Task: estimate the r²SCAN+rVV10 + harmonic transition-state theory on rescaled r²SCAN geometries and vibrations result for N migration by the interstitial mechanism in PtAl2 (Fm-3m) (under 1 bar each of NH3 and H2, as if the solution stayed dilute and no compound formed) (remark: not checked against measurements; a lower, broken-up form of the interstitial isn't counted).
Answer: base-10 logarithm of the permeability in atoms per meter per second at 100 °C -7.2, base-10 logarithm of the permeability in atoms per meter per second at 400 °C 6.8 and base-10 logarithm of the permeability in atoms per meter per second at 800 °C 13.5

Task: estimate the HSE06 result for O vacancy in amorphous In–Zn–O with a cation ratio In:Zn of 5:1 (174-atom sample no. 2) (remark: a learned potential made the glass; not checked against measurements).
Answer: migration energy for long-range transport measured from the global-minimum site, charge state +2 0.92 eV

Q: What does LAK on r²SCAN geometries give for an In atom (bonded to 6 O; 3.64 Å from the defect) at interstitial H (charge -1; as a hydroxyl; nearest metals Zn at 2.3 Å, Ga at 2.4 Å, In at 2.6 Å, In at 2.6 Å and In at 2.9 Å) in a-In–Ga–Zn–O with cation ratio In:Ga:Zn = 10:1:1 (remark: such values missed their lab check, which had only other elements; a learned potential made the glass; it may ionize in a larger cell; metals trap two of the electrons, and in HSE06 such forms are almost never as stable as charge +1; includes a lasting rearrangement of the glass; the sign means little, as η is near 1)?
A: The ¹¹⁵In quadrupole coupling C_Q (eQV_zz/h) is -121 MHz.

Task: estimate the r²SCAN+rVV10 result for the etch step *IrF3 + *F → IrF4(g) (the Ir is an adatom, and takes F from the terrace) on Ir(111) bearing 1.0 terrace F per nm² (1.02 nm² cell) (remark: the open-shell product is less sure).
Answer: ZPVE correction to the reaction energy to the isolated products 0.00 eV

Q: What does harmonic transition-state theory on rev-vdW-DF2 give for Al(CH₃)₂ClF_ads → Al(CH₃)₂F_ads + Cl_ads on aluminum-terminated Al₃Ti(110) (remark: this method missed its lab check on barriers)?
A: The log10(kf/s⁻¹) at 200 °C is 7.4, the log10(kf/s⁻¹) at 300 °C is 8.3, the log10(kf/s⁻¹) at 400 °C is 8.9 and the base-10 logarithm of the per-site reverse rate constant in s⁻¹ at 300 °C and unit coverages is 9.6.

Q: What does r²SCAN+rVV10 give for a Hf atom (in C2H8HfInO3; bonded to 3 O, and to 2 O of the surface) of the adsorbed product of the step Hf-O-H* + InMe3 → Hf-O-InMe2* + CH4 (earlier: HfCl4 binds at O-H and loses Cl as HCl, then H2O replaces the grafted group's Cl with OH, releasing HCl (three times)) on α-cristobalite SiO₂(101) surface with 4.9 single silanol groups per nm² (coverage 0.61 per nm²) (remark: the product may have lower forms)?
A: The shortest Hf–O bond length is 1.94 angstrom, the max. Hf-O bond distance is 2.03 angstrom, the shortest Hf–O bond length to the surface is 1.94 angstrom, the distance from Hf to the farthest surface O atom bonded to it is 2.31 angstrom and the perpendicular height above the outermost heavy atom of the adsorbate-free substrate is 1.1 angstrom.

Task: estimate the rev-vdW-DF2 result for the reaction CH3CH(CH3)O* → CH3C(CH3)O* + H* on W(110) (remark: this method missed its lab check).
Answer: intrinsic activation energy of the surface step, from the adsorbed reactant 0.83 eV

Q: What does r²SCAN+rVV10 give for rutile-type TiO₂ ((100) film at -2% biaxial strain, space group Pnnm) (remark: not checked against measurements)?
A: The strain energy with respect to the stress-free structure is 25.2 meV per formula unit and the mean in-plane stress (positive for tension) is -6.6 GPa.

Task: estimate the B2GP-PLYP-D3(BJ)//ωB97X-D3(BJ) result for the gas-phase dissociative electron attachment e⁻ + TeH(NEtMe) → Te(NEtMe) + H⁻ (remark: not checked against measurements).
Answer: minimum energy thermochemically required for the reaction at 0 K 1.89 eV

Task: estimate the r²SCAN ΔSCF on r²SCAN+rVV10 geometries result for a surface O atom (bonded to H and 2 Al, and to In of the adsorbate; donating an H bond to O; 1.3 Å below the adsorbate-free surface's top heavy atom) beside intact adsorbed InCl3 on amorphous Al2O3 with 7.2 OH per nm² (coverage 0.90 per nm²) (remark: its lab check passed, but had no case like this; one small patch, and a learned potential made the glass; the surface is metastable, as it has a lower form; a bond of the surface opens).
Answer: O 1s BE (vs. E_vac of the adsorbate-free surface, one-point calibration to experiment) 537.36 eV, O 1s chemical shift referenced to the substrate's own O 1s line 1.33 eV, O 1s BE shift from the substrate line (initial-state part only) 1.12 eV and final-state term of ΔEB(O 1s) relative to the substrate peak 0.21 eV

Task: estimate the r²SCAN+rVV10 result for tetragonal (P42/nmc) HfO₂ co-doped with Y on 6.25% and Si on 3.12% of the cation sites, with compensating vacancies on 1.56% of the O sites (stress-free, one quasi-random Hf29Y2SiO63 cell).
Answer: ⟨Z*⟩ of Y 3.97 e, ⟨Z*⟩ of Hf 5.22 e, ⟨Z*⟩ of Si 3.74 e and ⟨Z*⟩ of O -2.59 e

Q: What does TASK on r²SCAN geometries give for hexagonal SiC (4H, P6₃mc) containing 7.6×10²⁰ P atoms/cm³ in place of 1.56% of the Si atoms (periodic array of neutral dopants, site beside 4 C (quasi-cubic), at the undoped r2SCAN lattice, site symmetry 3m, no spin-orbit coupling) (remark: the same calculation in HSE06 missed its lab check; another form is close in energy, and other methods may prefer it)?
A: The calculated Eg(charged) − Eg(neutral) for the undoped host with as many extra electrons in jellium is -0.020 eV, the electron optical effective mass (undoped host, same electron concentration, jellium background) is 0.407 m₀ and the intraband plasma frequency of the pure host at equal electron doping with a homogeneous neutralizing background is 1.60 eV.